DFT results

HISS gives the H interstitial at the SiO2/Si0.75Ge0.25(110) interface (Si0.75Ge0.25 strained to Si) (0.6 Å into the Si0.75Ge0.25 from interface 2, 2 Si neighbours at charge +1, 1 Si at charge -1) (remark: one site in one model; the same calculation in HSE06 missed its lab check) an ε(+1/-1) − E_VBM, Si0.75Ge0.25 of 0.69 eV.